First-principles data

Within G0W0@ωB97X-D3(BJ)//ωB97X-D3(BJ), gaseous GaMe(OEt) (name: ethoxo(methyl)gallium) (remark: not checked against measurements) is found to have a vertical ionization energy from occupied level 13 (counted from the HOMO, degenerate levels as one) of 22.1 eV, a vertical ionization energy from occupied level 14 (counted from the HOMO, degenerate levels as one) of 23.6 eV, a vertical ionization energy from occupied level 15 (counted from the HOMO, degenerate levels as one) of 26.0 eV and a vertical ionization energy from occupied level 16 (counted from the HOMO, degenerate levels as one) of 29.9 eV.
Within G0W0@ωB97X-D3(BJ)//ωB97X-D3(BJ), gaseous Sb(NMe2)2 (name: bis(dimethylamido)antimony) (remark: not checked against measurements) is found to have a vertical ionization energy from occupied level 13 (counted from the HOMO, degenerate levels as one) of 15.1 eV, a vertical ionization energy from occupied level 14 (counted from the HOMO, degenerate levels as one) of 15.4 eV, a vertical ionization energy from occupied level 15 (counted from the HOMO, degenerate levels as one) of 15.7 eV, a vertical ionization energy from occupied level 16 (counted from the HOMO, degenerate levels as one) of 17.3 eV, a vertical ionization energy from occupied level 17 (counted from the HOMO, degenerate levels as one) of 19.9 eV and a vertical ionization energy from occupied level 18 (counted from the HOMO, degenerate levels as one) of 20.4 eV.